Calculated properties

## TiBi2MgO6 in R-3, No. 148, +1.5% biaxial strain in the (0001) plane
GGA-PBEsol results
strain energy per atom: 4.064 meV/atom
half-trace of the in-plane stress tensor (compression negative): 3.866 GPa